First-principles data

compound; space group; case; theory; result
orthorhombic Hf2IrPdSi2; Pmn21; -; HSE06; theoretical electronic band gap 0.00 eV
hexagonal LaCuPb; P63mc; ε_biax = -0.75% in the (10-10) plane; PBEsol; "electronic DOS in a window of about ±0.2 eV centered on the Fermi energy 0.188 states/eV per atom; energy difference ΔE with respect to the unstrained lattice 0.994 meV atom⁻¹; mean in-plane stress σ_∥ (positive = tensile) -0.885 GPa"